Simulation summary

We ran r²SCAN on an O atom (bonded to 3 In; 3.18 Å from the defect) at interstitial H (charge +1; as a hydroxyl; nearest metals Zn at 2.3 Å, In at 2.6 Å, In at 2.7 Å, In at 2.7 Å and In at 2.8 Å) in amorphous In-Zn-O with In:Zn = 2:1 (remark: not checked against measurements; a learned potential made the glass; the structure isn't a minimum in HSE06; without the cell's charged background, about 0.2 eV higher per unit of positive charge; with the core hole its sign may differ) and found that its ΔEB(O 1s, initial state) with respect to the pristine-film O average is 0.22 eV and its initial-state oxygen 1s core-electron binding energy minus that of the same atom without the defect is 0.01 eV.
We ran HISS on a substitutional P at the Si dangling-bond position (2 Si + 1 O back bonds) near HfSiO4/Si(001) (0.6 Å into the Si from interface 2, the lower (001) face of Si against HfSiO4) (remark: one site in one model; not checked against measurements) and found that its passivation reaction energy (negative if exothermic) exchanging atoms with black P and Si (Fermi level at mid-gap of Si) is -0.44 eV.
We ran rev-vdW-DF2 on the surface reaction HCOOH* → HCOO* + H* over Rh(111) in the presence of 1.3 adsorbed acac groups per nm² (1.57 nm² cell, acac: acetylacetonate) (remark: not checked against measurements) and found that its reaction energy with each species adsorbed separately is -0.66 eV.
When the TS of the protolysis TaH2Br3(g) + H2(g) → TaH3Br2(g) + HBr(g) (singlet path) is calculated with ωB97X-D3(BJ), the length of the developing hydrogen–bromine bond is 1.45 angstrom and the Mayer bond order of the forming H-Br bond is 0.86.
We ran HSE on a rhodium dopant on a hafnium site in monoclinic hafnium oxide (P21/c) (charge -2, spin 1/2, about C1 symmetry, nucleus: Hf with 7 O at 1.98 to 2.25 Å, 3.25 Å from the atom with the most spin) (remark: hardly checked against measurements for such a metal; the isotropic part lacks core polarization) and found that its Hf-177 isotropic HFCC is -3.30 MHz and its dipolar ¹⁷⁷Hf hyperfine coupling constant T (A∥ = a_iso + 2T) is -0.17 MHz.
When adsorbed N2O on the iridium (111) surface already bearing 1.9 methylcyclopentadienyl groups per square nanometer (1.61 nm² cell) is calculated with optB88-vdW//rev-vdW-DF2 (remark: the same calculation in rev-vdW-DF2 missed its lab check on clean surfaces), the energy of adsorption (negative = exothermic) is -0.91 eV.
We ran HSE on an N vacancy near the interface of SiO2 on Si3N4 (model 2) (2.2 Å into the amorphous Si3N4 from interface 2, at a site bonded to 3 Si) (remark: one site in one model; a metastable level; the glass itself may hold the carrier; not converged with the cell's size; this method missed its lab check) and found that its (+2/+1) charge transition level above the VBM of amorphous Si3N4 is 0.36 eV, its trap depth below the conduction band of amorphous Si3N4, +2/+1 transition is 4.08 eV, its (+2/+1) charge transition level above the VBM of amorphous SiO2 is 2.98 eV and its trap depth below the conduction band of amorphous SiO2, +2/+1 transition is 4.50 eV.
When a tantalum dopant on a hafnium site complexed with a hydrogen interstitial defect in HZO (HfZrO4) (Pc) (net spin 0 μB at charge +2 and 1 μB at charge +1) is calculated with HSE06 + one-dimensional multiphonon theory (remark: one charge is never the lowest (negative U); the pair isn't bound at some charges; from an extrapolated curve; near or past the s-wave limit, so it only shows fast capture; such values missed their lab check badly, and real capture can be far faster), the direct nonradiative multiphonon electron capture cross section at T = 300 K, initial charge state +2 is 7.4e-14 cm², the direct nonradiative multiphonon electron capture cross section at T = 150 K, initial charge state +2 is 1.4e-13 cm², the direct nonradiative multiphonon electron capture cross section at T = 450 K, initial charge state +2 is 5.4e-14 cm², the direct multiphonon rate coefficient for electron capture at T = 300 K into the defect with initial charge q = +2 is 6.5e-07 cm³/s and the Eσ for electron capture near 300 K, initial charge state q = +2 is -0.02 eV.
We ran PBEsol on rescaled r2SCAN geometries on a freestanding (001) thin film (t = 1.07 nm) of titanium disilicide (TiSi2) (Fddd) (with a the shortest axis and c the longest, 5 atomic layers, with 5.1 Cl atoms/nm² adsorbed in an ordered layer on the top face, 300 K, current along [100]) (remark: not checked against measurements) and found that its ballistic conductance normalised to width is 5.27 G₀/nm, its ballistic conductance per unit cross-sectional area is 0.385 ×10¹⁵ S/m², its bulk-normalized ballistic conductance per area is 0.572 and its ratio of electrical conductivity to that of the bulk for a common constant relaxation time is 0.379.
We ran r²SCAN on diffusion of oxygen-site sulfur via oxygen vacancies in hafnon (hafnium silicate) (path: the lowest for long-range travel, charge +2) (remark: not checked against measurements) and found that its lowest principal component of the activation elastic dipole tensor, transition state minus the orientation average of the ground state (positive if the crystal expands) is -11.1 eV, its ΔP2 (ΔP1 ≤ ΔP2 ≤ ΔP3), principal values of the saddle-point elastic dipole minus the orientation-averaged ground-state dipole, positive = expansive is 11.8 eV and its largest principal value of the saddle-point elastic dipole tensor relative to the orientationally averaged ground-state dipole tensor (positive for lattice expansion) is 19.8 eV.
When a surface O atom (bonded to H and Si, and to Hf of the adsorbate; level with the adsorbate-free surface's top heavy atom) beside the adsorbed product of the step O-HfCl3* + AcOH → O-HfCl2(OAc)* + HCl (earlier: HfCl4 binds at O-H and loses Cl as HCl) on α-cristobalite SiO2 (101) with silanol number αOH = 4.9 nm⁻² (single silanols) (coverage 0.61 per nm²) is calculated with PBEsol ΔSCF on r2SCAN+rVV10 geometries (remark: its lab check passed, but had no case like this; the product may have lower forms), the O 1s core ionization energy (relative to the vacuum level of the surface with no adsorbate, calibrated using one experimental peak) is 539.41 eV and the EB(O 1s) − EB(substrate O 1s) is 1.47 eV.
When gaseous Ti(N(CH3)2)2(CH3)Cl is calculated with ωB97X-D3(BJ), the dipole moment is 3.64 D.
We ran HSE on a tellurium monovacancy complexed with a tellurium monovacancy in cubic cadmium telluride (in its lowest form at each charge) (remark: the pair may not be bound; not checked against measurements) and found that its E_f(strained) − E_f(unstrained) for q = +4 at EF = E_VBM, hydrostatic ΔV/V0 = -1.5% is 318 meV, its E_f(strained) − E_f(unstrained) for q = +4 at EF = E_VBM, hydrostatic ΔV/V0 = +1.5% is -324 meV, its change in defect formation energy at -2% biaxial strain in the (001) plane, most favorable orientation, charge state +4, Fermi level at the VBM is 468 meV, its change in defect formation energy at +2% biaxial strain in the (001) plane, most favorable orientation, charge state +4, Fermi level at the VBM is 17 meV, its formation enthalpy change of the defect in charge state +4 with uniaxial loading along [110] to -1% strain, preferred orientation, Fermi energy at the valence-band edge is 222 meV and its formation enthalpy change of the defect in charge state +4 with uniaxial loading along [110] to +1% strain, preferred orientation, Fermi energy at the valence-band edge is 13 meV.
We ran DD-PBE0 on oxygen vacancy in amorphous indium–tantalum oxide (In:Ta atomic ratio 5:1) (mean over sites) (remark: a learned potential made the glass; not checked against measurements; single trapped electrons weren't searched, and may be lower in hybrids; some of its traps are shallow in r2SCAN, and may ionise in a larger cell; at some sites another trap is over 1 eV lower) and found that its trap depth Ec − Et (2+/0) is -0.07 eV and its CTL (+2/0) depth from the CBM, including any downhill hop at each charge is -0.10 eV.
We ran r²SCAN on an O atom (bonded to 2 In and 1 Ga; to 3 In without the defect; 2.90 Å from the defect) at interstitial H (charge -1; as a hydroxyl; nearest metals Ga at 2.4 Å, In at 2.5 Å, In at 2.6 Å, In at 2.6 Å and In at 2.9 Å) in amorphous In-Ga-O with In:Ga = 2:1 (remark: such values missed their lab check; a learned potential made the glass; it may ionize in a larger cell; metals trap two of the electrons, and in HSE06 such forms are almost never as stable as charge +1) and found that its ¹⁷O NMR quadrupolar coupling parameter C_Q is 5.30 MHz and its electric field gradient asymmetry parameter is 0.36.
We ran HSE06 on r2SCAN geometries on As on Si's site at the C core of the Frank partial of vacancy type in SiC (P63mc) (4H polytype, Burgers vector 1/4[0001], line along ⟨11-20⟩, fault plane (0001), lowest core structure found, one defect per 12.3 Å of line) (remark: the same calculation in r2SCAN missed its lab check in Si) and found that its binding energy to the dislocation (positive = attractive) at a Fermi level 0.74 eV above the VBM is 0.27 eV and its binding energy to the dislocation (positive = attractive) at a Fermi level 2.27 eV above the VBM is 0.70 eV.
When an O atom (bonded to 2 Ga and 1 Zn; 3.37 Å from the defect) at interstitial H (charge -1; as H on metal; nearest metals Ga at 1.5 Å, Zn at 2.3 Å, Ga at 3.1 Å, Ga at 3.2 Å and Ga at 3.2 Å) in amorphous In-Ga-Zn-O (In:Ga:Zn = 1:2:1) is calculated with HSE06 on r2SCAN geometries (remark: such values missed their lab check; a learned potential made the glass; usually not the lowest form at this charge), the ¹⁷O NMR quadrupolar coupling parameter C_Q is -3.64 MHz.
When a Ga atom (neighbours O at 1.82, 1.86, 1.88 and 1.91 Å; nearest metal Zn at 2.98 Å; 2.56 Å from the defect) at interstitial H (charge +1; as a hydroxyl; nearest metals Ga at 2.4 Å, Ga at 2.5 Å, Ga at 2.6 Å, In at 2.8 Å and Zn at 2.8 Å) in amorphous In-Ga-Zn-O (In:Ga:Zn = 2:3:1) is calculated with LAK on r2SCAN geometries (remark: such values missed their lab check; a learned potential made the glass), the gallium-71 quadrupolar coupling C_Q is 34.9 MHz and the electric field gradient asymmetry parameter is 0.50.
We ran RPBE-D3(0) on r2SCAN+rVV10 geometries on the system of one Ar atom and a single unsupported 1H-WSe2 sheet without defects (in its well within the opening) (remark: bonds of the sheet break open; new bonds form within the sheet) and found that its magnitude of the strongest oppositely oriented atomic moment, PAW-sphere integration is 0.16 μB and its largest local magnetic moment (magnitude, within the PAW sphere) is 0.16 μB.
We ran PBE0-D3(BJ)/SMD//B3LYP-D4 on the aqueous cleavage of the Zn-O bond of Zn(OH)(H2O)2-OGa(OH)2(H2O) (a cluster model of an oxide of In, Ga, Zn or Sn, such as IGZO or ITO) by HF with H3O⁺ (3 further explicit waters, etchant at 1 mol/L, its parts already together, a path on which the metal first binds the new group) (remark: this method missed its lab check; the metal has fewer neighbors than in many solids, so may react far more easily than its film; the metal may hold too few waters; ωB97M-V's barriers on metals are below measured ones; forms with a further bridge, which can be much lower, were left out) and found that its ΔG‡ at 25 °C (maximum rise in G from the reactants or any prior minimum) is 29.1 kJ mol⁻¹ and its log10 k (Eyring, per bond, k in s⁻¹, 25 °C, 1 M preassociated etchant) is 7.7.
When scandium diffusion via vacancies in tantalum (Ta) (Im-3m) (on Ta's site, paired with a vacancy of Ta) is calculated with r²SCAN (remark: this method missed its lab check on differences between solutes), the Q with thermal equilibrium vacancies is 3.42 eV and the extrinsic diffusion activation energy (fixed vacancy concentration) is 0.25 eV.
We ran r²SCAN on decohesion between adjacent (111) planes in zirconium nitride (ZrN) (Fm-3m) (cut between atomic planes 1.32 Å apart, with N outermost on one side and Zr on the other) (remark: r2SCAN probably overstates the clean faces' magnetism) and found that its largest magnetic moment on any atom after rigid separation by 1.9 Å is 0.25 μB, its largest magnetic moment on any atom after rigid separation by 2.6 Å is 0.38 μB, its largest magnetic moment on any atom after rigid separation by 3.6 Å is 0.35 μB and its maximum atomic moment m_max in the large-separation limit of rigid cleavage is 0.36 μB.
When the reaction Si(CH3)2(N(C(CH3)(NCH(CH3)2))(CH(CH3)2))* → Si(CH3)(N(C(CH3)(NCH(CH3)2))(CH(CH3)2))* + CH3* on Co(0001) is calculated with optB88-vdW//rev-vdW-DF2 (remark: the same calculation in rev-vdW-DF2 missed its lab check), the activation barrier relative to the adsorbed reactant is 0.90 eV.
When an O atom (neighbours Ga at 1.93 Å (which has 4 O), Zn at 1.94 Å (4 O), Ga at 2.00 Å (3 O), Zn at 2.07 Å (4 O); 1.7 Å from the defect) at an O vacancy (charge 0; the missing O was bonded to 2 Ga and 1 Zn; nearest metals Ga at 1.4 Å, Zn at 1.8 Å, Ga at 2.0 Å, Zn at 3.1 Å and Zn at 3.2 Å) in amorphous Ga-Zn-O with Ga:Zn = 1:1 is calculated with LAK on r2SCAN geometries (remark: such values missed their lab check; a learned potential made the glass), the ¹⁷O NMR quadrupolar coupling parameter C_Q is -1.55 MHz and the electric field gradient asymmetry parameter is 0.57.